Computed values

formula; theory; remark; log10 of the forward rate constant in site⁻¹ s⁻¹ at 200 °C and unit coverages; log10 of the forward rate constant in site⁻¹ s⁻¹ at 300 °C and unit coverages; log10 of the forward rate constant in site⁻¹ s⁻¹ at 400 °C and unit coverages; log10(k_rev/s⁻¹) at 300 °C, per site at unit coverages
the reaction cyclo[CCCH2CH2CHCHCH2CH]* + O* → cyclo[CCCH2CH2CCHCH2CH]* + OH* on Ru(0001); harmonic transition-state theory on rev-vdW-DF2; this method missed its lab check on barriers; -0.6; 1.9; 3.6; 6.0